Simulation summary

Formula, Space group, System, observed, Functional, Remark, Result
orthorhombic ordered Cs0.5Li0.5S, No. 44, -, -, HSE06, -, volume 37.8 Å³/atom
Ni5Pb, Cmmm, -, -, PBEsol, -, net spin moment 0.08 Bohr magnetons per atom
tetragonal Mn2CoZn, No. 99, -, -, HSE06, without LO-TO splitting, highest optical phonon frequency at Γ 227 cm⁻¹
Nb2W3Al, R-3m, -, -, HSE06, without LO-TO splitting, highest optical phonon frequency at Γ 487 cm⁻¹
monoclinic BaCd3Sn2O8, No. 6, -, -, HSE06, doubtful: it includes the strain energy of another functional's geometry, formation energy -1.55 eV atom⁻¹
monoclinic Ta3NbAs2P2, No. 8, -, -, PET-MAD-S 1.6 (machine-learned potential), -, formation energy -0.86 eV atom⁻¹
tetragonal KLiO, No. 139, -, -, PBEsol, -, static relative permittivity 6.2
rhombohedral In3Ga2Al2Sb7, No. 160, -, -, PBEsol, -, volume 31.3 Å³/atom
monoclinic Cs2Na3LiF6, No. 5, -, -, r²SCAN, doubtful, orientationally averaged effective hole mass (harmonic average) 2.290 m_0
hexagonal AlSb, No. 194, -, -, PBEsol+D3, doubtful, electronic DOS in a window of about ±0.2 eV centered on the Fermi energy 0.343 states/eV per atom
trigonal HfPtSSe3, No. 156, +3% (0001) biaxial strain, -, rVV10, without LO-TO splitting, highest optical phonon frequency at Γ 265 cm⁻¹
rhombohedral Mg3ZnGe2O8, No. 166, in the unit cell of Mg3ZnSi2O8, -, DD-r²SCANH+SOC, -, calculated Eg 6.60 eV
monoclinic Ge2Zn3O5, No. 8, -, -, GW (G₀W₀@HSE06), -, "calculated direct gap Eg,dir 3.932 eV"
tetragonal Sc2InYN4, No. 99, -, -, PBEsol, without LO-TO splitting, highest optical phonon frequency at Γ 605 cm⁻¹
HgCd3S3Te, R3m, on the lattice of HgZn3S3Te, -, r²SCAN, -, mean NN distance 2.435 Å; mean Cd-site bond distance (CN = 4) 2.434 Å
LaSnSiSb, Pmmm, -, -, TM, doubtful: the cell and its end members may not have kept one structure, "E_mix (ref. LaSn2Sb and LaSi2Sb, both P4/mmm) 23.06 meV per atom"
rhombohedral SrCO3, No. 160, -, "SrCO3 (strontianite (aragonite type), Pnma): shear modulus 32 GPa (single crystal, 298 K, aggregate from single-crystal stiffnesses, Brillouin spectroscopy)", MACE-MPA-0 (machine-learned potential), -, VRH shear modulus G 26.03 GPa; aggregate Young's modulus Y (VRH) 66.97 GPa; elastic stiffness constant C11 130.7 GPa; elastic stiffness constant C12 50.73 GPa; elastic stiffness constant C13 29.68 GPa; elastic stiffness constant C33 50.72 GPa
orthorhombic PbLaAgSeTe2, No. 63, -, -, r²SCAN, -, volume 30.4 Å³/atom
monoclinic In2Ga2N3As, No. 8, -, -, rSCAN, doubtful: it includes the strain energy of another functional's geometry, formation energy -0.14 eV atom⁻¹
tetragonal CdHgZn2Te4, No. 111, -, -, PBE0, -, elastic stiffness constant C44 26.11 GPa; Γ-point frequency of the computational cell's topmost phonon branch 168.1 cm⁻¹; Poisson's ratio (Hill) 0.311; vL (polycrystal) 3.358 km/s; aggregate shear-wave velocity VS 1.759 km/s; elastic Debye temperature θD 184.6 K
SnGe2SiO8, P-4, -, -, MACE-MPA-0 (machine-learned potential), -, lowest zone-center optical phonon frequency (negative if imaginary) 29.72 cm⁻¹
cubic NbAlCo4, No. 216, -, -, HSE06, -, volume 11.7 Å³/atom
tetragonal BaIn4GeSi2, No. 123, -, -, PBEsol, -, formation energy -0.07 eV atom⁻¹
hexagonal LiBa2AgSb2, No. 187, -, -, PBEsol, doubtful, ⟨ε∞⟩ 13.58; orientationally averaged refractive index in the long-wavelength limit 3.686